When O at an interstitial site adjacent to a Hf-on-Si substitution in beta-Si3N4 in P63/m (spin state with total moment 1 μB for defect charge -1 and 0 μB for defect charge -2, metastable form of the defect at charge -2) is calculated with HISS (remark: one charge is never the lowest (negative U); such values missed their lab check), the relaxation energy (charge -1, from the geometry of charge -2) is 1.34 eV, the Huang Rhys factor (charge -1, from the geometry of charge -2) is 33, the effective phonon energy (charge -1, along the -1/-2 configuration coordinate) is 36 meV, the relaxation energy (charge -2, from the geometry of charge -1) is 1.67 eV, the Huang Rhys factor (charge -2, from the geometry of charge -1) is 42 and the effective phonon energy (charge -2, along the -1/-2 configuration coordinate) is 36 meV.
We ran HSE06-D3(BJ)//r2SCAN+rVV10 on the reaction Al(CF3COO)* + F* + CF3COOH(g) → Al(CF3COO)2* + HF(g) at a top Al atom (originally bonded to 3 O and 3 F) on fluorinated α-Al2O3(0001), θ(F) = 15.3 nm⁻² (1.37 nm² surface cell) (remark: not checked against measurements; a state may be metastable) and found that its reaction energy of the ligand's uptake is 0.98 eV.
We ran transition-state theory on PBEsol with r2SCAN+rVV10's prefactor on a single Fe adatom at a square-microfacet (A-type) step on the Os(0001) surface (remark: the same calculation in r2SCAN+rVV10 missed its lab check on barriers) and found that its rate per path of hopping along the step's foot (25 °C) is 6e-05 s⁻¹, its rate per path of hopping along the step's foot (100 °C) is 0.16 s⁻¹, its rate per path of hopping along the step's foot (250 °C) is 1200 s⁻¹ and its rate per path of hopping along the step's foot (400 °C) is 180000 s⁻¹.
We ran r2SCAN+rVV10 on tetragonal (P4mm) BaTiO3(001) sandwiched between short-circuited Al(001) electrodes (16 cation planes thick, ending in TiO2 below and BaO above, fcc Al strained to fit the film, started as one domain, polarized toward the top interface, polarity named as it started, planes counted from the interface that the polarization points away from) (remark: not checked against measurements; the film split into two opposed domains, so its polarization and field are only means; an electrode reconstructed) and found that its density of states at the Fermi level in cation plane 1 is 0.87 per eV per cation, its density of states at the Fermi level in cation plane 2 is 0.012 per eV per cation, its density of states at the Fermi level in cation plane 3 is 0.61 per eV per cation, its density of states at the Fermi level in cation plane 4 is 0.0080 per eV per cation, its density of states at the Fermi level in cation plane 5 is 0.61 per eV per cation and its density of states at the Fermi level in cation plane 6 is 0.0097 per eV per cation.
When gaseous RuI(CO)2 (name: dicarbonyliodoruthenium) is calculated with binary-encounter-Bethe (BEB) theory on G0W0 levels//ωB97X-D3(BJ) (remark: not checked against measurements), the total electron-impact ionization cross section at 10 eV is 0.408 Å², the total electron-impact ionization cross section at 12 eV is 1.87 Å², the total electron-impact ionization cross section at 15 eV is 4.15 Å², the total electron-impact ionization cross section at 20 eV is 7.56 Å², the total electron-impact ionization cross section at 30 eV is 12.5 Å² and the total electron-impact ionization cross section at 50 eV is 16.3 Å².
When O interstitial near the amorphous SiO2/amorphous InGaZnO4 interface (4.7 Å into the amorphous InGaZnO4 from interface 1, bonded to 1 Ga + 1 In + 1 O at charge +2, bonded to 2 Ga + 2 In at charge -2, Fermi level at the VBM of amorphous InGaZnO4, against O2 molecules) is calculated with HSE06 (remark: one site in one model; its depth differs with its charge; not checked against measurements), the formation energy (charge +2) is -0.96 eV and the formation energy (charge +1) is 0.21 eV.
When P trapped at a vacancy of Ir in IrSi in Pnma (P next to 5 Ir, one Si atom moved from its own site to a site of Ir) is calculated with r2SCAN+rVV10 on rescaled r2SCAN geometries (remark: not checked against measurements; the lowest interstitial has a host atom off its site, which may take a high barrier to reach; in the undisturbed crystal it would dissolve less, bind to vacancies more strongly and perhaps move faster), the binding energy of interstitial P to the vacancy (positive if they attract, without zero-point energy) is 1.94 eV and the binding energy of interstitial P to the vacancy (positive if they attract, with zero-point energy from r2SCAN) is 1.94 eV.
When the reaction Ru(PhEt)* → Ru(cyclo[C(CHCH3)CHCHCHCHCH])* + H* on Ru(10-11) (PhEt: ethylbenzene) is calculated with harmonic transition-state theory on r2SCAN+rVV10//rev-vdW-DF2 (remark: the same calculation in rev-vdW-DF2 missed its lab check on barriers; an adsorbate's ring lies on the surface, and has nearly left its metal), the log10 of the backward rate constant in s⁻¹ (300 °C, per site at unit coverages) is -0.6.
When interstitial Ag in amorphous Ta2O5 (charge q = +1, average of all cells) is calculated with r²SCAN (remark: not checked against measurements; a learned potential made the glass; a lower path may be missing), the barrier to migrate 10 Å from its lowest site is 1.43 eV.
We ran r2SCAN+rVV10//rev-vdW-DF2 on the reaction SiH4* → SiH3* + H* on Ir(211) precovered with 1.6 hfac per nm² (1.82 nm² cell, hfac: hexafluoroacetylacetonate) (remark: the same calculation in rev-vdW-DF2 missed its lab check on clean surfaces' barriers; the saddle is mainly another motion than the bond's breaking; a reactant or product has no intact minimum) and found that its energy of the transition state relative to the gas-phase reactant is -0.19 eV.
We ran r²SCAN on substitutional P adjacent to substitutional Bi in diamond-cubic Ge in Fd-3m (spin-polarized, total moment 0 μB at charge state +2 and 1 μB at charge state +1) (remark: one charge is never the lowest (negative U); the pair isn't bound at some charges; such barriers missed their lab check, and real ones can be far lower) and found that its classical capture barrier from the configuration-coordinate curves (hole capture at charge +1) is 0.00 eV.
When interstitial N at the coincidence interface of tetragonal MoSi2(110) with β-Si3N4(0001) (A = 0.53 nm² per solute, coincidence lattice of 3:1 surface meshes, azimuthal rotation 29.9°, Si3N4 strained by 3.1% and 2.8%) is calculated with r²SCAN (remark: this method missed its lab check; an idealized interface, with no sites tried inside the Si3N4; the fracture surfaces are metastable), the Rice-Wang change in the work of separation per solute atom (negative if embrittling) (solute on the MoSi2 fracture surface) is 0.10 eV and the change in the work of separation per area (solute on the MoSi2 fracture surface) is 0.03 J/m².